formula & space group & theory & calculated E_g^dir [eV] \\
\hline
GdOCl & P4/nmm & HSE06 & 6.15 \\
Mn2O3F & Imma & HSE06 & 1.62 \\